First-principles data

| formula | space group | case | theory | remark | result |
|---|---|---|---|---|---|
| c-BN | - | Fe atom occupying a B lattice site, charge -2, 3 unpaired electrons, no free-carrier scattering | HSE06 (partly with r2SCAN force constants) + T-matrix and Boltzmann transport | the same calculation in r2SCAN missed its lab check on dopants that give free carriers; the defect's scattering is probably a little low; leaves out scattering by the defect's spin or reorientation; from a small supercell, whose images affect the defect strongly | phononic thermal conductivity at 300 K with 1 × 10¹⁷ defects per cubic centimeter 901 W m-1 K-1; κph (T = 300 K, n_def = 1 × 10¹⁸ cm⁻³) 867 W m-1 K-1; lattice thermal conductivity at 300 K for a defect concentration of 1 × 10¹⁹ cm⁻³ 704 W m-1 K-1; phononic thermal conductivity at 300 K with 1 × 10²⁰ defects per cubic centimeter 346 W m-1 K-1; 300 K lattice thermal conductivity at a defect density of 1E21 cm-3 111 W m-1 K-1 |
| IrSi | #62 | vacancy-mediated Hf diffusion, on Ir's site, paired with a vacancy of Ir, axes b < a < c | PBEsol on r2SCAN geometries | the same calculation in r2SCAN missed its lab check | diffusion activation energy at constant vacancy concentration 2.67 eV |
| 4H-SiC | P63mc | Cl on C's site next to vanadium (V, which isn't a vacancy) on Si's site, in its lowest form at each charge | r²SCAN | not checked against measurements | (3+/2+) triple donor level above the valence band 0.45 eV; pressure coefficient of the energy separation from the VBM up to the (+3/+2) level 5 meV/GPa; pressure coefficient of the (+3/+2) transition level relative to the conduction band, as depth below the CBM -3 meV/GPa |
| Si(SiH3)3-Cl + HF2⁻ (Si-Cl cleavage in water, cluster model of halogen-etched Si) | - | 3 further explicit waters, etchant at 1 mol/L, associative path | PBE0-D3(BJ)/SMD//B3LYP-D4 | this method missed its lab check; the change with temperature is unreliable | lg(k/s⁻¹) per bond from Eyring theory at 80 °C and c(etchant) = 1 mol/L 6.7 |
| gas-phase dissociative electron attachment e⁻ + NbCl4(OiPr) → NbCl4⁻ + OiPr | - | - | B2GP-PLYP-D3(BJ)//ωB97X-D3(BJ) | not checked against measurements | thermodynamic threshold energy at 0 K 1.16 eV |
| monoclinic HfO2 | - | Se atom occupying an O lattice site, charge +3, spin 1/2, on the O site with 3 Hf at a mean 2.08 Å, about C1 symmetry, nucleus: O with 4 Hf at 2.12 to 2.39 Å, 3.14 Å from the atom with the most spin | r2SCAN on HSE06 geometries | this charge is never the stable one | CQ(¹⁷O) -0.78 MHz; Voronoi atomic spin population ρ 0.034 electrons |
| CO on bare (unpassivated) zincblende ZnS(110) | - | coverage 0.82 per nm², intact | r2SCAN+rVV10 | this method missed its lab check | adsorption energy (negative if bound) -0.50 eV |
| amorphous In-Ga-Zn oxide (In:Ga:Zn = 10:1:1) | - | Ga atom (with a share of the trapped electrons; neighbours O at 1.85, 1.90 and 1.94 Å; nearest metal Ga at 2.67 Å; 1.68 Å from the defect) at an O vacancy (charge 0; the missing O was bonded to 2 Ga and 1 Zn; nearest metals Ga at 1.5 Å, Ga at 1.7 Å, Zn at 2.1 Å, Ga at 3.2 Å and In at 3.5 Å) | r²SCAN | not checked against measurements; a learned potential made the glass; it may ionize in a larger cell; with the core hole its sign may differ | Ga 1s binding energy shift in the initial-state approximation, relative to the Ga mean in the pristine film 0.11 eV; initial-state Ga 1s core-level binding energy shift relative to the same atom in the defect-free structure 0.18 eV |
| one carbon atom on free-standing monolayer hexagonal BN with a four-atom pore made by removing one B and its three neighbours | - | - | RPBE-D3(0) on r2SCAN+rVV10 geometries | r2SCAN+rVV10 missed the one such barrier measured; bonds of the sheet break open; the top is no saddle, but the path's highest minimum; partly strain, at r2SCAN+rVV10's lattice constant | transition-state energy for permeation relative to the free atom -5.38 eV; transition-state energy for passing through, relative to an adatom on the pristine sheet -4.35 eV |
| amorphous indium gallium zinc oxide with an atomic ratio of In:Ga:Zn = 2:1:1 | - | O atom (bonded to 2 In, 1 Ga and 1 Zn; 2.94 Å from the defect) at an O vacancy (charge +2; the missing O was bonded to 2 In, 1 Ga and 1 Zn; nearest metals In at 2.1 Å, Ga at 2.4 Å, In at 2.7 Å, Zn at 2.7 Å and In at 3.5 Å) | HSE06 on r2SCAN geometries | such values missed their lab check; a learned potential made the glass | ¹⁷O C_Q -1.26 MHz |
| HfZrO4 | #2 | Li atom occupying a Hf lattice site, an ordered alloy, with the pure elements as reservoirs | rev-vdW-DF2 with HSE06 band edges | not checked against measurements | defect formation energy with EF halfway between the VBM and CBM 6.77 eV; q minimizing the formation energy E_f(q) at EF = Eg/2 above the VBM -3 e |
| bixbyite In2O3 | - | indium–oxygen divacancy, on the In site with 6 O neighbours at a mean 2.19 Å, net spin 1 μB at charge 0 and 0 μB at charge -1 | HISS | one charge is never the lowest (negative U); the host also self-traps holes; such barriers missed their lab check, and real ones can be far lower | ΔEb for h⁺ capture (Marcus), initial charge state -1 0.08 eV |